Calculated properties

Q: What does r2SCAN+rVV10//rev-vdW-DF2 give for Ru(PhEt)(chd) adsorbed on Ru(10-15) precovered with 5.9 NH per nm² (1.69 nm² cell, PhEt: ethylbenzene, chd: 1,3-cyclohexadiene) (remark: the same calculation in rev-vdW-DF2 missed its lab check on clean surfaces; a bond is so stretched that an adsorbate may be little more than its pieces; the layer rearranges into a higher form than its reference, and a lower one may exist; an adsorbate's ring lies on the surface, and has nearly left its metal; it may split as it lands; an adsorbed state may be short-lived; the search may have missed a lower arrangement of the layer)?
A: The change in adsorption energy relative to the clean surface (positive = weaker binding) is 2.81 eV.

Q: What does r2SCAN+rVV10//rev-vdW-DF2 give for (CH3)3CNH2 adsorbed on Mo(110) precovered with 1.7 C6H6 per nm² (1.75 nm² cell) (remark: the same calculation in rev-vdW-DF2 missed its lab check on clean surfaces; the clean surface's cell may differ in width)?
A: The change in adsorption energy relative to the clean surface (positive = weaker binding) is 0.27 eV.

Task: estimate the rev-vdW-DF2 result for the Rh(acac)(CO)₂ adsorbate on rhodium (211) with an B precoverage of 11.2 per nm² (1.78 nm² cell, acac: acetylacetonate) (remark: this method missed its lab check on clean surfaces; the surface itself rearranges; an adsorbed state may be short-lived; it binds differently on the clean surface).
Answer: change in adsorption energy relative to the clean surface (positive = weaker binding) 0.76 eV